{"formula": "wurtzite Zn₀.₆₇Mg₀.₃₃O doped with 8.33% Sr on the cation sites", "case": "stress-free, one quasi-random Zn28Mg16Sr4O48 cell, single domain", "xc": "PBEsol", "remark": "not checked against measurements", "elastic constant C11 [GPa]": 173, "elastic constant C12 [GPa]": 105, "elastic constant C13 [GPa]": 93, "elastic constant C33 [GPa]": 159, "elastic constant C44 [GPa]": 37}
{"formula": "polar orthorhombic (Pca21) ZrO2 with Ni on 3.12% of the cation sites and compensating vacancies on 1.56% of the O sites", "case": "stress-free, one quasi-random Zr31NiO63 cell, single domain, axis 1 the long one and 3 along the polarization as counted from fluorite", "xc": "PBEsol", "remark": "not checked against measurements", "elastic constant C11 [GPa]": 344, "elastic constant C22 [GPa]": 360, "elastic constant C33 [GPa]": 357, "elastic constant C23 [GPa]": 125, "elastic constant C13 [GPa]": 111, "elastic constant C12 [GPa]": 139}
{"formula": "wurtzite AlN doped with 25% Y on the cation sites", "case": "stress-free, one quasi-random Al36Y12N48 cell, single domain", "xc": "PBEsol", "remark": "not checked against measurements", "elastic constant C11 [GPa]": 271, "elastic constant C12 [GPa]": 132, "elastic constant C13 [GPa]": 117, "elastic constant C33 [GPa]": 240, "elastic constant C44 [GPa]": 81}
{"formula": "wurtzite AlN with Zr on 6.25% of the cation sites and compensating vacancies on 2.08% of the cation sites", "case": "(0001) film at +3% biaxial strain, one quasi-random Al44Zr3N48 cell, single domain", "xc": "PBEsol", "remark": "not checked against measurements", "elastic constant C11 [GPa]": 302, "elastic constant C12 [GPa]": 105, "elastic constant C13 [GPa]": 111, "elastic constant C33 [GPa]": 205, "elastic constant C44 [GPa]": 117}
{"formula": "wurtzite GaN doped with 8.33% In on the cation sites", "case": "(0001) film at -1% biaxial strain, one quasi-random Ga44In4N48 cell, single domain", "xc": "r2SCAN", "remark": "not checked against measurements", "elastic constant C11 [GPa]": 361, "elastic constant C12 [GPa]": 145, "elastic constant C13 [GPa]": 100, "elastic constant C33 [GPa]": 398, "elastic constant C44 [GPa]": 90}
{"formula": "AlN (wurtzite), Sc content 41.7% of all cation sites, adjacent basal planes filled in turn by Sc", "case": "stress-free, Al28Sc20N48 cell, single domain", "xc": "PBEsol", "elastic constant C11 [GPa]": 281, "elastic constant C12 [GPa]": 125, "elastic constant C13 [GPa]": 130, "elastic constant C33 [GPa]": 216, "elastic constant C44 [GPa]": 71}
{"formula": "wurtzite GaN with Y on 16.7% of the cation sites", "case": "(0001) film at 0% biaxial strain, one quasi-random Ga40Y8N48 cell, single domain", "xc": "PBEsol", "remark": "not checked against measurements", "elastic constant C11 [GPa]": 274, "elastic constant C12 [GPa]": 127, "elastic constant C13 [GPa]": 110, "elastic constant C33 [GPa]": 267, "elastic constant C44 [GPa]": 72}
{"formula": "HfO₂:Gd (Pca2₁, 12.5% cation-site substitution, 3.12% of O sites vacant for charge balance)", "case": "stress-free, one quasi-random Hf28Gd4O62 cell, single domain, axis 1 the long one and 3 along the polarization as counted from fluorite", "xc": "r²SCAN+rVV10", "remark": "not checked against measurements", "elastic constant C11 [GPa]": 338, "elastic constant C22 [GPa]": 380, "elastic constant C33 [GPa]": 383, "elastic constant C23 [GPa]": 133, "elastic constant C13 [GPa]": 116, "elastic constant C12 [GPa]": 149}
{"formula": "wurtzite Al₀.₆₇Sc₀.₃₃N co-doped with 2.08% C and 2.08% O on the anion sublattice", "case": "stress-free, one quasi-random Al32Sc16CN46O cell, single domain", "xc": "r2SCAN", "remark": "not checked against measurements", "elastic constant C11 [GPa]": 312, "elastic constant C12 [GPa]": 149, "elastic constant C13 [GPa]": 129, "elastic constant C33 [GPa]": 213, "elastic constant C44 [GPa]": 104}
{"formula": "Gd,Si-codoped polar orthorhombic (Pca2_1) HfO₂ with Gd on 6.25% and Si on 3.12% of the cation sites and compensating vacancies on 1.56% of the O sites", "case": "stress-free, one quasi-random Hf29Gd2SiO63 cell, single domain, axis 1 the long one and 3 along the polarization as counted from fluorite", "xc": "r2SCAN", "remark": "not checked against measurements", "elastic constant C11 [GPa]": 336, "elastic constant C22 [GPa]": 377, "elastic constant C33 [GPa]": 387, "elastic constant C23 [GPa]": 127, "elastic constant C13 [GPa]": 111, "elastic constant C12 [GPa]": 129}
{"formula": "wurtzite AlN with Zn on 8.33% of the cation sites and Zr on 8.33% of the cation sites", "case": "(0001) film at -1% biaxial strain, one quasi-random Al40Zn4Zr4N48 cell, single domain", "xc": "r²SCAN+rVV10", "remark": "not checked against measurements", "elastic constant C11 [GPa]": 373, "elastic constant C12 [GPa]": 157, "elastic constant C13 [GPa]": 119, "elastic constant C33 [GPa]": 349, "elastic constant C44 [GPa]": 99}
{"formula": "Ca/Si co-substituted wurtzite GaN with cation-site fractions of 4.17% Ca and 4.17% Si", "case": "stress-free, one quasi-random Ga44Ca2Si2N48 cell, single domain", "xc": "LDA", "remark": "not checked against measurements", "elastic constant C11 [GPa]": 345, "elastic constant C12 [GPa]": 136, "elastic constant C13 [GPa]": 106, "elastic constant C33 [GPa]": 380, "elastic constant C44 [GPa]": 90}
{"formula": "HfO₂:Sc (Pca2₁, 6.25% cation-site substitution, 1.56% of O sites vacant for charge balance)", "case": "(111) film at +3% biaxial strain, one quasi-random Hf30Sc2O63 cell, single domain, axis 1 the long one and 3 along the polarization as counted from fluorite", "xc": "LDA", "remark": "not checked against measurements", "elastic constant C11 [GPa]": 303, "elastic constant C22 [GPa]": 380, "elastic constant C33 [GPa]": 386, "elastic constant C23 [GPa]": 115, "elastic constant C13 [GPa]": 83, "elastic constant C12 [GPa]": 107}
{"formula": "HfO₂:Mn (Pca2₁, 6.25% cation-site substitution, 3.12% of O sites vacant for charge balance)", "case": "stress-free, one quasi-random Hf30Mn2O62 cell, single domain, axis 1 the long one and 3 along the polarization as counted from fluorite", "xc": "LDA", "remark": "not checked against measurements", "elastic constant C11 [GPa]": 385, "elastic constant C22 [GPa]": 379, "elastic constant C33 [GPa]": 384, "elastic constant C23 [GPa]": 133, "elastic constant C13 [GPa]": 127, "elastic constant C12 [GPa]": 155}
{"formula": "polar o-phase (Pca21) HfO₂ containing uncompensated O vacancies at a site concentration of 6.25%", "case": "stress-free, Hf32O60 cell, single domain, axis 1 the long one and 3 along the polarization as counted from fluorite", "xc": "r²SCAN+rVV10", "remark": "not checked against measurements", "elastic constant C11 [GPa]": 395, "elastic constant C22 [GPa]": 384, "elastic constant C33 [GPa]": 334, "elastic constant C23 [GPa]": 115, "elastic constant C13 [GPa]": 109, "elastic constant C12 [GPa]": 149}
{"formula": "wurtzite GaN with Ca on 25% of the cation sites and Si on 25% of the cation sites", "case": "stress-free, one quasi-random Ga24Ca12Si12N48 cell, single domain", "xc": "HSE06", "remark": "not checked against measurements", "elastic constant C11 [GPa]": 248, "elastic constant C12 [GPa]": 117, "elastic constant C13 [GPa]": 102, "elastic constant C33 [GPa]": 259, "elastic constant C44 [GPa]": 78}
{"formula": "Ca/Si co-substituted wurtzite GaN with cation-site fractions of 8.33% Ca and 8.33% Si", "case": "stress-free, one quasi-random Ga40Ca4Si4N48 cell, single domain", "xc": "HSE06", "remark": "not checked against measurements", "elastic constant C11 [GPa]": 324, "elastic constant C12 [GPa]": 125, "elastic constant C13 [GPa]": 103, "elastic constant C33 [GPa]": 343, "elastic constant C44 [GPa]": 87}
{"formula": "wurtzite-type Al₀.₇₅Sc₀.₂₅N containing Si at 6.25% of cation sites and charge-balancing cation vacancies at 2.08% of cation sites", "case": "(0001) film at -3% biaxial strain, one quasi-random Al32Sc12Si3N48 cell, single domain", "xc": "LDA", "remark": "not checked against measurements", "elastic constant C11 [GPa]": 345, "elastic constant C12 [GPa]": 176, "elastic constant C13 [GPa]": 129, "elastic constant C33 [GPa]": 301, "elastic constant C44 [GPa]": 75}
{"formula": "polar orthorhombic (Pca21) HfO2 with Sc on 6.25% of the cation sites and compensating vacancies on 1.56% of the O sites", "case": "stress-free, one quasi-random Hf30Sc2O63 cell, single domain, axis 1 the long one and 3 along the polarization as counted from fluorite", "xc": "r²SCAN+rVV10", "remark": "not checked against measurements", "elastic constant C11 [GPa]": 396, "elastic constant C22 [GPa]": 405, "elastic constant C33 [GPa]": 405, "elastic constant C23 [GPa]": 133, "elastic constant C13 [GPa]": 119, "elastic constant C12 [GPa]": 155}
{"formula": "wurtzite-type AlN containing Hf at 12.5% of cation sites and charge-balancing cation vacancies at 4.17% of cation sites", "case": "stress-free, one quasi-random Al40Hf6N48 cell, single domain", "xc": "HSE06", "remark": "not checked against measurements", "elastic constant C11 [GPa]": 340, "elastic constant C12 [GPa]": 141, "elastic constant C13 [GPa]": 115, "elastic constant C33 [GPa]": 257, "elastic constant C44 [GPa]": 109}
{"formula": "polar orthorhombic (Pca21) ZrO₂ with Ga on 3.12% of the cation sites and F on 1.56% of the anion sites", "case": "stress-free, one quasi-random Zr31GaO63F cell, single domain, axis 1 the long one and 3 along the polarization as counted from fluorite", "xc": "r²SCAN+rVV10", "remark": "not checked against measurements", "elastic constant C11 [GPa]": 354, "elastic constant C22 [GPa]": 378, "elastic constant C33 [GPa]": 377, "elastic constant C23 [GPa]": 125, "elastic constant C13 [GPa]": 104, "elastic constant C12 [GPa]": 134}
{"formula": "Hf₀.₅Zr₀.₅O₂:B (Pca2₁, 12.5% cation-site substitution, 3.12% of O sites vacant for charge balance)", "case": "stress-free, one quasi-random Hf14Zr14B4O62 cell, single domain, axis 1 the long one and 3 along the polarization as counted from fluorite", "xc": "r2SCAN", "remark": "not checked against measurements", "elastic constant C11 [GPa]": 283, "elastic constant C22 [GPa]": 299, "elastic constant C33 [GPa]": 342, "elastic constant C23 [GPa]": 97, "elastic constant C13 [GPa]": 87, "elastic constant C12 [GPa]": 92}
{"formula": "Ca/Hf co-substituted wurtzite AlN with cation-site fractions of 16.7% Ca and 16.7% Hf", "case": "(0001) film at +3% biaxial strain, one quasi-random Al32Ca8Hf8N48 cell, single domain", "xc": "LDA", "remark": "not checked against measurements", "elastic constant C11 [GPa]": 249, "elastic constant C12 [GPa]": 120, "elastic constant C13 [GPa]": 115, "elastic constant C33 [GPa]": 152, "elastic constant C44 [GPa]": 99}
{"formula": "HfO₂:Mg (Pca2₁, 3.12% cation-site substitution, 1.56% of O sites vacant for charge balance)", "case": "(001) film at +2% biaxial strain, one quasi-random Hf31MgO63 cell, single domain, axis 1 the long one and 3 along the polarization as counted from fluorite", "xc": "r²SCAN+rVV10", "remark": "not checked against measurements", "elastic constant C11 [GPa]": 266, "elastic constant C22 [GPa]": 374, "elastic constant C33 [GPa]": 366, "elastic constant C23 [GPa]": 109, "elastic constant C13 [GPa]": 73, "elastic constant C12 [GPa]": 79}
{"formula": "ZrO₂:Sr (Pca2₁, 6.25% cation-site substitution, 3.12% of O sites vacant for charge balance)", "case": "(001) film at -2% biaxial strain, one quasi-random Zr30Sr2O62 cell, single domain, axis 1 the long one and 3 along the polarization as counted from fluorite", "xc": "PBEsol", "remark": "not checked against measurements", "elastic constant C11 [GPa]": 373, "elastic constant C22 [GPa]": 320, "elastic constant C33 [GPa]": 356, "elastic constant C23 [GPa]": 126, "elastic constant C13 [GPa]": 130, "elastic constant C12 [GPa]": 171}
{"formula": "polar orthorhombic (Pca21) HfO2 with Ti on 12.5% of the cation sites", "case": "(111) film at 0% biaxial strain, one quasi-random Hf28Ti4O64 cell, single domain, axis 1 the long one and 3 along the polarization as counted from fluorite", "xc": "PBEsol", "remark": "not checked against measurements", "elastic constant C11 [GPa]": 323, "elastic constant C22 [GPa]": 382, "elastic constant C33 [GPa]": 372, "elastic constant C23 [GPa]": 117, "elastic constant C13 [GPa]": 84, "elastic constant C12 [GPa]": 120}
{"formula": "wurtzite AlN with Ga on 8.33% of the cation sites and Gd on 8.33% of the cation sites", "case": "stress-free, one quasi-random Al40Ga4Gd4N48 cell, single domain", "xc": "r²SCAN+rVV10", "remark": "not checked against measurements", "elastic constant C11 [GPa]": 349, "elastic constant C12 [GPa]": 138, "elastic constant C13 [GPa]": 112, "elastic constant C33 [GPa]": 338, "elastic constant C44 [GPa]": 99}
{"formula": "Mg/Ti co-substituted wurtzite AlN with cation-site fractions of 25% Mg and 25% Ti", "case": "stress-free, one quasi-random Al24Mg12Ti12N48 cell, single domain", "xc": "LDA", "remark": "not checked against measurements", "elastic constant C11 [GPa]": 297, "elastic constant C12 [GPa]": 144, "elastic constant C13 [GPa]": 132, "elastic constant C33 [GPa]": 187, "elastic constant C44 [GPa]": 93}
{"formula": "polar orthorhombic (Pca21) HfO2 with Si on 6.25% of the cation sites, with the dopants filling adjacent cation planes in turn, normal to the polar phase's c axis", "case": "stress-free, Hf30Si2O64 cell, single domain, axis 1 the long one and 3 along the polarization as counted from fluorite", "xc": "r²SCAN+rVV10", "remark": "not checked against measurements", "elastic constant C11 [GPa]": 332, "elastic constant C22 [GPa]": 392, "elastic constant C33 [GPa]": 401, "elastic constant C23 [GPa]": 134, "elastic constant C13 [GPa]": 104, "elastic constant C12 [GPa]": 132}
{"formula": "ZrO₂:Ge (polar orthorhombic, Pca2_1) with Ge on 6.25% of cation sites and 3.12% of O sites vacant, the vacancies uncompensated", "case": "stress-free, one quasi-random Zr30Ge2O62 cell, single domain, axis 1 the long one and 3 along the polarization as counted from fluorite", "xc": "r2SCAN", "remark": "not checked against measurements", "elastic constant C11 [GPa]": 301, "elastic constant C22 [GPa]": 335, "elastic constant C33 [GPa]": 323, "elastic constant C23 [GPa]": 105, "elastic constant C13 [GPa]": 80, "elastic constant C12 [GPa]": 108}
{"formula": "polar orthorhombic (Pca21) Hf0.5Zr0.5O2 with Eu on 18.8% of the cation sites and compensating vacancies on 4.69% of the O sites", "case": "stress-free, one quasi-random Hf13Zr13Eu6O61 cell, single domain, axis 1 the long one and 3 along the polarization as counted from fluorite", "xc": "PBEsol", "remark": "not checked against measurements; the polar phase is strongly distorted; a more distorted form of the stress-free polar phase is lower", "elastic constant C11 [GPa]": 306, "elastic constant C22 [GPa]": 355, "elastic constant C33 [GPa]": 345, "elastic constant C23 [GPa]": 130, "elastic constant C13 [GPa]": 108, "elastic constant C12 [GPa]": 132}
{"formula": "ZrO₂:Lu (Pca2₁, 6.25% cation-site substitution, 1.56% of O sites vacant for charge balance)", "case": "(001) film at +2% biaxial strain, one quasi-random Zr30Lu2O63 cell, single domain, axis 1 the long one and 3 along the polarization as counted from fluorite", "xc": "r²SCAN+rVV10", "remark": "not checked against measurements", "elastic constant C11 [GPa]": 254, "elastic constant C22 [GPa]": 350, "elastic constant C33 [GPa]": 340, "elastic constant C23 [GPa]": 108, "elastic constant C13 [GPa]": 76, "elastic constant C12 [GPa]": 79}